{"formula": "As₂TeS₂", "sg": "Pnn2, #34", "xc": "r²SCAN+rVV10", "total magnetic moment per atom [μ_B/atom]": 0.0}
{"formula": "β-CdP2", "sg": "P43212", "xc": "AMSET (on r²SCAN's bands)", "electron mobility (μe) in the PD [cm²/(V s)]": 91.9, "hole mobility in the photodiode [cm²/(V s)]": 50.0}
{"formula": "Hg₃InS₄", "sg": "I4̄2m, #121", "xc": "r²SCAN", "r2SCAN square-wire resistivity ρ (w = 8 nm, T = 300 K) [μΩ cm]": 100.2}
{"formula": "YAgO₂ (011̄2) surface", "sg": "R3̄m, #166", "xc": "r²SCAN", "surface formation energy [J m⁻²]": 0.8}